Ge_Al at the (112)[1-10] symmetric tilt grain boundary in θ-CuAl2, solute swapped for an Al atom 3.5 Å from the plane of the boundary, one per 0.83 nm² of boundary area / DFT-r2SCAN (remark: not checked against measurements) / segregation energy from a substitutional site in bulk CuAl2 (negative if bound) 0.04 eV